Computed values

O replacing N near the interface between an Al2O3 overlayer and GaN(0001), 1.1 Å deep in GaN from interface 2, the N-polar (000-1) face of GaN in contact with Al2O3, coordinated by 1 Al and 3 Ga; TASK (remark: one site in one model; one charge is only metastable; the same calculation in HSE06 missed its lab check); defect transition level (+1/-1) above E_V of GaN: 3.67 eV
interstitial H atom near the interface of Al0.5Ga0.5N strained in-plane to GaN(0001), interface 1 (Ga-polar (0001) GaN vs Al0.5Ga0.5N), 6.3 Å into Al0.5Ga0.5N, nearest neighbours 1 Ga + 1 N for charge +1, 1 Al + 2 Ga for charge -1; DFT-HSE06 (remark: one site in one model; one charge is only metastable; the H stays a proton, with its electrons on the stack's own atoms; its depth differs with its charge; this method missed its lab check); defect transition level (+1/0) above E_V of GaN: 3.78 eV; E_CBM(GaN) − ε(+1/0): -0.56 eV; defect transition level (+1/0) above E_V of Al0.5Ga0.5N: 4.00 eV; E_CBM(Al0.5Ga0.5N) − ε(+1/0): 0.15 eV
N vacancy with added H near the interface of Si3N4 on the polar faces of GaN, at a depth of 3.9 Å in GaN, measured from interface 1 between its Ga face (0001) and Si3N4; HISS (remark: one site in one model; the passivant doesn't stay bonded at the defect; the same calculation in HSE06 missed its lab check); defect transition level (+2/0) above E_V of GaN: 2.55 eV
oxygen vacancy near the SiO2/GaN(1-100) interface, interface 1, depth 1.5 Å into a-SiO2, 2 silicon neighbors; HISS (remark: one site in one model; the defect moves or rebonds away from this site; the same calculation in HSE06 missed its lab check); defect transition level (+2/0) above E_V of GaN: 3.13 eV